Simulation summary

| compound | system | functional | remark | trap depth Ec − Et (−1/+1) [eV] |
|---|---|---|---|---|
| F on O's site in amorphous InGaZnO4 of low density (4.75 g/cm³) | at an O site originally bonded to Zn at 1.95 Å, Zn at 2.00 Å, Zn at 2.05 Å, In at 2.06 Å | HISS | a learned potential made the glass; not checked against measurements; one site in one model | -0.68 |